DFT results

Calculations on aluminium niobate (P2) with DFT-PBEsol yield a bulk modulus of 6 GPa.
With DFT-r2SCAN, we obtain for Ga2 Pt3 Sr1 (P6/mmm) a bulk modulus of 142 GPa.
With MACE-MPA-0+D3(BJ) (machine-learned potential), we obtain for N2 O3 Sc4 (C2/m) a bulk modulus of 158 GPa.
Calculations on Ir4Rh4Zn4Al3In (P-42m) with DFT-r2SCAN yield a bulk modulus of 216 GPa.
With DFT-PBEsol, we obtain for Rh2 Sn1 Y1 (I4/mmm) a bulk modulus of 154 GPa.
With PET-OMat-S (machine-learned potential), we obtain for CoPd3Ni3 (Imm2) a bulk modulus of 173 GPa.
Calculations on PtPd2Ni4 (R3m) with MACE-MPA-0 (machine-learned potential) yield a bulk modulus of 196 GPa.
Calculations on MgCd3TeSe3 (R3m) with DFT-r2SCAN yield a bulk modulus of 48 GPa.
With DFT-PBEsol, we obtain for Ag1 Al8 (I4/mmm) a bulk modulus of 86 GPa.
With PET-MAD-S 1.6 (machine-learned potential), we obtain for Ti3Ir3Si2Ge (P-6) a bulk modulus of 182 GPa.
With PET-OMAD-S (machine-learned potential), we obtain for Ga3 Mo2 Ta4 Zn1 (Amm2) a bulk modulus of 197 GPa.
With MACE-MPA-0 (machine-learned potential), we obtain for ZrPt7Si2 (I4/mmm) a bulk modulus of 215 GPa.